DFT results

According to r²SCAN+rVV10, a homoepitaxial Ag adatom on Ag(110) (remark: this method missed its lab check on barriers) has a hopping diffusion barrier in the easiest direction of 0.293 eV, a hopping diffusion barrier in the second easiest direction of 1.095 eV and a barrier for exchange with a surface atom of 0.295 eV.

At the GGA-PBEsol level, a single Cu adatom on one layer of pseudomorphic Co on Rh(111) (remark: not checked against measurements; the added element's arrangement is assumed) shows a hopping diffusion barrier in the easiest direction of 0.100 eV and a barrier for exchange with a surface atom of 0.562 eV.

At the GGA-PBEsol level, a single Co adatom on Cu(111) with Ni in a quarter of its top layer (remark: not checked against measurements; the added element's arrangement is assumed) shows a hopping diffusion barrier in the easiest direction of 0.412 eV.

According to r²SCAN+rVV10, a single Cl adatom on monolayer 1T-HfS2 (remark: this method missed its lab check on barriers) has a hopping diffusion barrier in the easiest direction of 0.191 eV.

According to r²SCAN+rVV10, a single hydrogen atom on the (100) face of aluminum (remark: this method missed its lab check on barriers) has a hopping diffusion barrier in the easiest direction of 0.264 eV.

At the r²SCAN+rVV10 level, an individual Cl atom on an uncovered ZrN(100) substrate (remark: this method missed its lab check on barriers; the program warned about an electronic state) shows a hopping diffusion barrier in the easiest direction of 0.189 eV.

At the rev-vdW-DF2 level, an individual Cr atom on an uncovered AlN(101̄0) substrate (remark: the same calculation in r2SCAN+rVV10 missed its lab check on barriers; assumes that the spin changes freely along the path) shows a hopping diffusion barrier in the easiest direction of 0.206 eV and a hopping diffusion barrier in the second easiest direction of 1.176 eV.

At the RPBE level, a single bismuth atom on the (100) face of tungsten (remark: the same calculation in r2SCAN+rVV10 missed its lab check on barriers) shows a hopping diffusion barrier in the easiest direction of 0.782 eV and a hopping diffusion barrier in the second easiest direction of 0.994 eV.

According to r²SCAN+rVV10, an individual Ti atom on an uncovered TaC(100) substrate (remark: this method missed its lab check on barriers; a lower route may have been missed; functionals disagree on its spin) has a hopping diffusion barrier in the easiest direction of 0.321 eV.

According to r²SCAN+rVV10, a single Na adatom on Fe(100) (remark: this method missed its lab check on barriers) has a hopping diffusion barrier in the easiest direction of 0.071 eV.

At the HSE06//r²SCAN+rVV10 level, a single Pt adatom on clean Ge(100)-p(2×2) with buckled dimers (remark: the same calculation in r2SCAN+rVV10 missed its lab check on barriers; the adatom is metastable, as it's lower once it enters or rearranges the surface; it may sink or react before it hops) shows a hopping diffusion barrier in the easiest direction of 0.490 eV and a hopping diffusion barrier in the second easiest direction of 0.677 eV.

According to rev-vdW-DF2, a single Cu adatom on bare C54-TiSi2(001) (remark: the same calculation in r2SCAN+rVV10 missed its lab check on barriers; the adatom is only metastable, as it can enter the surface; the adatom is metastable, as it's lower once it enters or rearranges the surface; it may sink or react before it hops; the thin slab distorts; the surface is metastable, as it has a lower form) has a hopping diffusion barrier in the easiest direction of 0.741 eV and a hopping diffusion barrier in the second easiest direction of 0.915 eV.

According to GGA-PBEsol, a single germanium atom on the (0001) face of zinc (remark: the same calculation in r2SCAN+rVV10 missed its lab check on barriers) has a hopping diffusion barrier in the easiest direction of 0.109 eV.

At the r²SCAN+rVV10 level, an adsorbed Ag monomer on ML 1T-SnS₂ (remark: this method missed its lab check on barriers; may depend on the cell and k-mesh) shows a hopping diffusion barrier in the easiest direction of 0.293 eV.

At the HSE06//r²SCAN+rVV10 level, an individual Co atom on an uncovered InAs(110) substrate (remark: the same calculation in r2SCAN+rVV10 missed its lab check on barriers; the adatom is metastable, as it's lower once it enters or rearranges the surface; it may sink or react before it hops; it lies within the top layers, so is no ordinary adatom; assumes that the spin changes freely along the path) shows a hopping diffusion barrier in the easiest direction of 0.096 eV and a hopping diffusion barrier in the second easiest direction of 0.841 eV.

According to HSE06//r²SCAN+rVV10, a single N adatom on monolayer MoSe2 (remark: the same calculation in r2SCAN+rVV10 missed its lab check on barriers; the adatom is metastable, as it's lower once it enters or rearranges the surface; it may sink or react before it hops) has a hopping diffusion barrier in the easiest direction of 1.515 eV.